First-principles data

Crystal & Symmetry & Case & Theory & Remark & Result \\
\hline
MoCl$_{5}$ adsorbate on Mo(321) & - & - & rev-vdW-DF2 & some starts fell apart, so it may be short-lived & ΔZPVE on adsorption 0.02 eV; net atoms-in-molecules (AIM) charge of the adsorbate -1.78 e; work-function difference between the surface with and without the adsorbate, one adsorbate per 1.11 nm² 0.78 eV; wavenumber of the stiffest harmonic adsorbate mode 313 1/cm \\
baddeleyite (zirconia) & - & substitutional As impurity at the O site, in its lowest form at each charge & HSE06 & not checked against measurements & ΔE$_{f}$ (q = -1, E$_{F}$ = E$_{VBM}$) at a hydrostatic volume change ΔV/V$_{0}$ = -1.5% 124 meV; ΔE$_{f}$ (q = -1, E$_{F}$ = E$_{VBM}$) at a hydrostatic volume change ΔV/V$_{0}$ = +1.5% -131 meV; formation enthalpy change of the defect in charge state -1 with -2% equibiaxial strain in the (001) plane, Fermi energy at the valence-band edge 860 meV; formation enthalpy change of the defect in charge state -1 with +2% equibiaxial strain in the (001) plane, Fermi energy at the valence-band edge -759 meV; change in defect formation energy at -1% strain under uniaxial stress along [100], charge state -1, Fermi level at the VBM 46 meV; change in defect formation energy at +1% strain under uniaxial stress along [100], charge state -1, Fermi level at the VBM -62 meV \\
bare Ru(0001) surface & - & reaction Ta(NMe2)5 → Ta(NMe2)4* + NMe2* (Ta(NMe2)5 = pentakis(dimethylamido)tantalum), 1.01 nm² cell, gas at 10 Pa & transition-state theory on r²SCAN+rVV10 & this method missed its lab check on sticking probabilities; crowded by its periodic images & Arrhenius activation energy for reaction from the adsorbed state (250 °C) 0.06 eV; log10 of the frequency factor for reaction of the adsorbed molecule in s⁻¹ at 250 °C 12.6; base-10 logarithm of the unimolecular rate constant from the adsorbed state in s⁻¹ at 250 °C 12.0; log10 of the rate constant of the reverse reaction in s⁻¹ at 250 °C 2.1; decadic logarithm of the reaction probability per incident molecule at 250 °C 0.0 \\
Gd_Al at the 180° (11$\bar{2}$0) domain wall in wurtzite AlN & - & the armchair inversion boundary, charge 0, one defect per 107 Å² of wall, wall moving held flat & r²SCAN on r²SCAN+rVV10 geometries & not checked against measurements & domain-wall step barrier through the defect, easier direction 1.866 eV; activation energy of the single wall step that crosses the defect, taken in the harder direction 1.866 eV; largest overall uphill energy for the domain wall to get past the defect, easier of the two directions 2.202 eV; overall activation energy for the domain wall to cross the defect, harder direction 2.202 eV; domain-wall motion barrier without the defect, for the same wall area 2.048 eV \\
polar orthorhombic (Pca21) ZrO$_{2}$ with Ga on 6.25% of the cation sites and compensating vacancies on 1.56% of the O sites & - & (001) film at +2% biaxial strain, one quasi-random Zr30Ga2O63 cell, single domain, axis 1 the long one and 3 along the polarization as counted from fluorite & LDA & not checked against measurements & stiffness tensor element c$_{44}$ 69 GPa; stiffness tensor element c$_{55}$ 51 GPa; stiffness tensor element c$_{66}$ 83 GPa \\
C40 vanadium disilicide & P6$_{2}$22, no. 180 & (11-20) top surface, current in that plane and perpendicular to [0001], single crystal with fully diffuse surfaces & r²SCAN + a Boltzmann size-effect model & not checked against measurements; its bulk resistivity comes from a calculation that missed its lab check & electrical resistivity as a 5 nm thin film at 295 K 89.0 uOhm cm; electrical resistivity as a 10 nm thin film at 295 K 78.6 uOhm cm; electrical resistivity as a 20 nm thin film at 295 K 73.8 uOhm cm \\
Ga-doped, O-deficient tetragonal Hf$_{0.5}$Zr$_{0.5}$O$_{2}$ (P42/nmc) with Ga on 12.5% of cation sites and compensating vacancies on 3.12% of O sites & - & clamped to the polar phase's (001) plane at +2% biaxial strain, in its own lowest orientation, one quasi-random Hf14Zr14Ga4O62 cell & r²SCAN+rVV10 & the tetragonal cell is distorted, and is tetragonal only on average & effective coordination number (ECN) of Ga 4.0; average bond length of Ga 1.877 Å; effective coordination number (ECN) of Hf 6.1; average bond length of Hf 2.120 Å; effective coordination number (ECN) of Zr 6.2; average bond length of Zr 2.142 Å \\
reactant complex of the gas-phase ligand exchange WH2Cp2 + AlCl3 → WH2CpCl + AlCpCl2 & - & singlet & ωB97X-D3(BJ) & - & entropy minus the summed entropies of the isolated reactants, all at 1 bar and 298 K -183.3 J/(mol K); internuclear distance R(W–Al) of the additional bond between the two reactant fragments 2.71 Å; bond order (Mayer) of the additional W···Al bonding interaction between the reactants 0.51; internuclear distance R(H–Al) of the additional bond between the two reactant fragments 1.99 Å; bond order (Mayer) of the additional H···Al bonding interaction between the reactants 0.20; net charge of the first reactant fragment from Hirshfeld population analysis 0.53 e \\
polar orthorhombic (Pca21) ZrO$_{2}$ with Bi on 12.5% of the cation sites and compensating vacancies on 3.12% of the O sites & - & stress-free, one quasi-random Zr28Bi4O62 cell & PBEsol & not checked against measurements & mean electronic dielectric constant 5.70 \\
amorphous Si$_{3}$N$_{4}$ surface with 4.3 NH$_{2}$ nm⁻² and 4.3 NH nm⁻² & - & reaction [C2H3O2]* + Mo(CO)6 → [C2H3O2]Mo(CO)5* + CO at a full inhibitor layer of acetic acid (bound by AcOH + NH2* → C2H3O2* + NH3; 4.3 per nm²), less one molecule per cell,, 1.16 nm² cell, gas at 10 Pa & transition-state theory on HSE06-D3(BJ)//r²SCAN+rVV10 & not checked against measurements; its edge-sharing tetrahedra may be unusually reactive; one patch of a glass that a learned potential made; the slab has a lower form; with estimated vibrations & log10 of the net rate per site in s⁻¹ at 150 °C, ignoring competing reactions -8.0; log10 of the net rate per site in s⁻¹ at 250 °C, ignoring competing reactions -6.4; log10 of the net rate per site in s⁻¹ at 350 °C, ignoring competing reactions -5.3 \\
Mn substituting for Al at the metastable form of the coincidence interface of RuAl(110) with O-terminated α-quartz SiO2(0001) & - & one solute atom per 1.26 nm², matched at 10:6 surface cells, rotated by 0°, SiO2 strained by 1.1% and -1% & r2SCAN & this method missed its lab check; an idealized interface, with no sites tried inside the SiO2; the partner has distorted; the clean interface may be only metastable; the host has moments that may be an artifact; the interface was relaxed in a higher electronic state; the conductor would break within itself first; the fracture surfaces are metastable; the bare oxygen-rich face may have a lower form & Rice-Wang embrittlement energy per solute atom, signed negative for embrittlers and positive for cohesion enhancers, solute ending up on the RuAl fracture surface -0.35 eV; segregation-induced change in W$_{sep}$ per unit area (solute staying on the RuAl fracture surface) -0.04 J m⁻² \\
reaction SeOF$_{2}$⁺(g) → SeF$_{2}$(g) + O⁺(g) & - & - & ωB97M-V//ωB97X-D3(BJ) & not checked against measurements & ΔE of dissociation at 0 K 6.40 eV \\